Simulation summary

Crystal & System & Theory & Remark & Result \\
\hline
amorphous gallium zinc oxide with an atomic Ga:Zn ratio of 2:1 & O atom (neighbours Ga at 1.80 Å (which has 4 O), Zn at 1.90 Å (4 O), Zn at 1.97 Å (5 O)), defect-free, melt-quenched sample 7, broadened by 1 eV, energy scale aligned to the experimental peak of ZnO & LAK with a full core hole on r2SCAN geometries & such values missed their lab check; a learned potential made the glass & onset energy of the oxygen K-edge NEXAFS spectrum at the 0.25 Mb level 532.02 eV; centroid energy of the O K-edge absorption spectrum between 528 and 548 eV 539.11 eV; O K-edge XANES peak energy (peak 1 of 2) 537.1 eV; energy position of oxygen K-edge XANES peak 2 of 2 545.7 eV \\
hydroxylated hexagonal La2O3(0001), with 10.0 OH per nm² & O atom (in C4H13HfN2O; bonded to H and Hf; accepting an H bond from O) of the adsorbed product of the step O-Hf(NMe2)3* + H2O → O-Hf(NMe2)2(OH)* + HNMe2 (earlier: Hf(NMe2)4 binds at O-H and loses NMe2 as HNMe2), coverage 0.83 per nm² & HSE06 ΔSCF on r2SCAN+rVV10 geometries & its lab check passed, but had no case like this; one of several forms of this termination; the surface is metastable, as it has a lower form; the product may have lower forms; a little less sure, as it converged slowly & binding energy E$_{b}$ of the oxygen 1s level with respect to the vacuum level of the surface without adsorbates (calibrated to one measured line) 534.32 eV \\
N$_{2}$O* → NO* + N* on Mo(110) precovered with 1.7 C$_{6}$H$_{6}$/nm² & simulation cell of 1.75 nm² in the surface plane & harmonic transition-state theory on RPBE//rev-vdW-DF2 & the barrier may be too high, as the path starts above the reactants' lowest state; the layer rearranges into a higher form than its reference, and a lower one may exist; a lower path, on which other bonds change too, may exist & log10 of the reverse rate constant in s⁻¹ at 300 °C, per site at unit coverages -10.6; log10 of the reactive sticking coefficient at 300 °C, neglecting site blocking by the layer 0.0 \\
fluorinated (-111) face of monoclinic-phase HfO$_{2}$ carrying 18.3 fluorine atoms per square nanometer & surface Hf atom (bonded to 3 O and 4 F, and to C of the adsorbate; 2.2 Å below the adsorbate-free surface's top heavy atom) beside intact adsorbed InMe3, surface coverage 0.76 nm⁻² & r2SCAN ΔSCF on r2SCAN+rVV10 geometries & its lab check passed, but had no case like this; the surface is metastable, as it has a lower form; partly dissociated, with a bond stretched by over 18%; at best metastable, as a reacted form is lower; a bond of the surface opens; less sure for a transition metal in a compound & XPS chemical shift of Hf 4f7/2 from the substrate component 0.47 eV; initial-state contribution to the substrate-referenced hafnium 4f7/2 binding-energy shift 0.42 eV; final-state (screening) contribution to the Hf 4f7/2 binding energy shift from the substrate line 0.05 eV \\